DFT results

* Y4Cu2AuZn [R-3m]: r2SCAN DOS(E_F) 0.58 per eV per atom
* monoclinic MnCrNbTe4 [#8]: r2SCAN DOS(E_F) 0.24 per eV per atom
* rhombohedral ScMgPd4Sn2 [#166]: r2SCAN DOS(E_F) 0.42 per eV per atom
* hexagonal SrY2Zn6 [#191]: r2SCAN DOS(E_F) 0.81 per eV per atom
* monoclinic Zr2Pt4Zn3 [#12]: r2SCAN DOS(E_F) 0.30 per eV per atom
* orthorhombic Sc2Co2In [#71]: r2SCAN DOS(E_F) 0.64 per eV per atom
* orthorhombic Y6AlSe4 [#63]: r2SCAN+rVV10 DOS(E_F) 0.55 per eV per atom
* orthorhombic La5Sn2Ge2 [#64]: r2SCAN DOS(E_F) 0.34 per eV per atom
* tetragonal perovskite SRO [#140]: r2SCAN DOS(E_F) 0.23 per eV per atom
* orthorhombic ScNi6In6 [#71]: r2SCAN DOS(E_F) 0.53 per eV per atom
* orthorhombic CaIr2Ga5 [#71]: r2SCAN DOS(E_F) 0.35 per eV per atom
* orthorhombic Sc2GaBi [#63]: r2SCAN DOS(E_F) 0.45 per eV per atom
* tetragonal Mg8ZnIn5 [#82]: r2SCAN DOS(E_F) 0.37 per eV per atom
* monoclinic Hf2ZrNiPd3As4 [#6]: r2SCAN DOS(E_F) 0.090 per eV per atom
* monoclinic AgPd2Te4 [#10]: r2SCAN+rVV10 DOS(E_F) 0.40 per eV per atom
* tetragonal YPtCuSi2 [#119]: r2SCAN DOS(E_F) 0.31 per eV per atom